Simulation summary

Task: estimate the r2SCAN ΔSCF on r2SCAN+rVV10 geometries result for a surface O atom (bonded to H and Al, and to Ti of the adsorbate; 0.3 Å below the adsorbate-free surface's top heavy atom) beside intact adsorbed TiCl4 on amorphous Al2O3 with 7.2 OH groups/nm² (at a coverage of 0.90/nm²) (remark: its lab check passed, but had no case like this; one small patch, and a learned potential made the glass; the surface is metastable, as it has a lower form).
Answer: core-level O 1s binding energy (from the vacuum level of the adsorbate-free surface, calibrated to one measured line) 537.33 eV, core-level O 1s binding-energy shift (relative to the substrate's own line) 1.30 eV, initial-state part of the O 1s shift (relative to the substrate's own line) 0.98 eV and final-state (screening) part of the O 1s shift (relative to the substrate's own line) 0.32 eV

Q: What does r2SCAN ΔSCF on r2SCAN+rVV10 geometries give for a surface O atom (bonded to H and 2 Hf, and to Hf of the adsorbate; donating an H bond to O; 0.5 Å below the adsorbate-free surface's top heavy atom) beside intact adsorbed Hf(MeCp)2Me(OMe) on hydroxylated monoclinic HfO2(-111) surface (2.3 terminal OH/nm², 2.3 bridging OH/nm²) (at a coverage of 0.76/nm²) (remark: its lab check passed, but had no case like this)?
A: The core-level O 1s binding energy (from the vacuum level of the adsorbate-free surface, calibrated to one measured line) is 536.13 eV, the core-level O 1s binding-energy shift (relative to the substrate's own line) is 0.93 eV, the initial-state part of the O 1s shift (relative to the substrate's own line) is 0.36 eV and the final-state (screening) part of the O 1s shift (relative to the substrate's own line) is 0.57 eV.